r²SCAN gives Cl in fcc Rh (at the Σ3 (111)[1-10] coherent twin STGB) (substituting for Rh, 1.33 solute atoms per nm²) a shortest Cl-Rh distance of 2.35 Å, a Bader charge of the Cl solute of -0.40 e and an expansion normal to the boundary, relative to the clean one of 0.03 Å.